DFT results

We ran optB88-vdW//r²SCAN+rVV10 on the reaction HfI4 → HfI3* + I* at a full inhibitor layer of 3-hexyne (bound by hexyne → C6H9* + ½ H2; 3.2 per nm²), less one molecule per cell, on bare ruthenium(0001) (surface cell area 1.57 nm²) (remark: not checked against measurements; from a constrained structure, not a true saddle; the inhibitors move aside, over an unknown barrier; the top may be a constrained point on the way into the layer) and found that its transition-state energy (relative to the separated reactants) is -0.20 eV and its shift of the transition-state energy by the inhibitor (inhibited less uninhibited surface, each at its best site) is 4.44 eV.
When the reaction Ru(tmm)(CO)3 → Ru(tmm)(CO)2* + CO (Ru(tmm)(CO)3 = tricarbonyl(trimethylenemethane)ruthenium) at a full inhibitor layer of trimethoxy(phenyl)silane (bound by SiPh(OMe)3 + H* → SiC8H11O2* + CH4O; 2.1 per nm²) on a-SiO2 with a surface OH coverage of 4.1 per nm² (surface cell area 1.45 nm²) is calculated with r²SCAN+rVV10 (remark: not checked against measurements; one patch of a glass that a learned potential made; the slab has a lower form), the transition-state energy (relative to the separated reactants) is 1.76 eV, the activation barrier (from the adsorbed state) is 2.44 eV, the shift of the transition-state energy by the inhibitor (inhibited less uninhibited surface, each at its best site) is 0.73 eV, the reaction energy (from the separated reactants to the adsorbed products) is 1.43 eV and the reaction energy (from the separated reactants to the separated products) is 1.62 eV.
We ran r²SCAN+rVV10 on the reaction Mo(NMe2)4 → Mo(NMe2)3* + NMe2* (Mo(NMe2)4 = tetrakis(dimethylamido)molybdenum) at a full inhibitor layer of bis(dimethylamino)dimethylsilane (bound by SiMe2(NMe2)2 → SiC4H12N* + C2H6N*; 1.3 per nm²), less one molecule per cell, on bare W(110) (1.48 nm² cell) (remark: not checked against measurements; the inhibitors move aside, over an unknown barrier) and found that its transition-state energy (relative to the separated reactants) is -3.03 eV, its activation barrier (from the adsorbed state) is 0.26 eV, its shift of the transition-state energy by the inhibitor (inhibited less uninhibited surface, each at its best site) is 1.78 eV and its reaction energy (from the separated reactants to the adsorbed products) is -3.69 eV.
When the reaction O-H* + Ru(acac)3 → O-Ru(acac)2* + Hacac (Ru(acac)3 = tris(acetylacetonato)ruthenium) on β-Si3N4(0001) with 6.0 OH and 6.0 NH per nm² (1.50 nm² cell) is calculated with r²SCAN+rVV10 (remark: this method missed its lab check on barriers; the saddle covers only part of the step; the slab has a lower form), the transition-state energy (relative to the separated reactants) is 0.05 eV.